{"compound": "amorphous SiO2 with 4.1 OH per nm²", "system": "reaction O-H* + HfCp(OMe)3 → O-Hf(C5H5)(OMe)2* + MeOH (HfCp(OMe)3 = (cyclopentadienyl)trimethoxohafnium) at a full inhibitor layer of acetic acid (bound by AcOH + OH* → C2H3O2* + H2O; 3.4 per nm²), 1.45 nm² cell", "method": "r2SCAN+rVV10", "remark": "one patch of a glass that a learned potential made; the slab has a lower form", "QTAIM charge of the reacting H atom at the transition state [e]": 0.66, "QTAIM charge of the reacting Hf atom at the transition state [e]": 2.56}